* clean Co(0001), surface Co atom (bonded to 9 Co, and to Cl of the adsorbate; 0.1 Å above the adsorbate-free surface's top heavy atom; one of 7 alike) beside the adsorbed product of the step MoOCl4 → MoOCl3* + Cl*, surface concentration Γ = 1.19 nm⁻²: RPBE ΔSCF on r2SCAN+rVV10 geometries (remark: its lab check passed, but had no case like this; its calibration, in a metal, may not carry over; the product may have lower forms; about the mean of a spin-split line) core-level Co 2p3/2 binding energy (from the Fermi level, calibrated to one measured line) 778.08 eV
* bare CoSi2(111), ending in a Si-Co-Si trilayer, surface Co atom (bonded to H and 7 Si; 0.6 Å below the adsorbate-free surface's top heavy atom) beside reacted AlH3(NMe3) (split into C3H11AlN (on Co and Si) and H (on Co)), coverage 0.91 per nm²: r2SCAN ΔSCF on r2SCAN+rVV10 geometries (remark: its lab check passed, but had no case like this; its calibration, in a metal, may not carry over; other products may be lower) core-level Co 2p3/2 binding energy (from the Fermi level, calibrated to one measured line) 778.48 eV